| Crystal | Case | Functional | Remark | Transition level above valence band of 4H-SiC (+1/0) [eV] |
|---|---|---|---|---|
| As on Si's site near the interface of SiO2 on the polar faces of 4H-SiC | 2.5 Å into the amorphous SiO2 from interface 2, the C face, (000-1), of 4H-SiC against SiO2, at a site bonded to 1 C + 3 O | DFT-r2SCAN | one site in one model; its depth differs with its charge; the same calculation in HSE06 missed its lab check | 1.09 |